Computed values

Ga5 N6 Sc1 (space group #8); GGA-PBEsol; ⟨d<sub>NN</sub>⟩ (Sc site, 4-fold coordination) 2.053 Å
Ga3 O6 Sc1 (space group #8); GGA-PBE; ⟨d<sub>NN</sub>⟩ (Sc site, 4-fold coordination) 2.033 Å
Al1 Ga2 N4 Sc1 (space group #6); DFT-LDA; ⟨d<sub>NN</sub>⟩ (Sc site, 4-fold coordination) 2.043 Å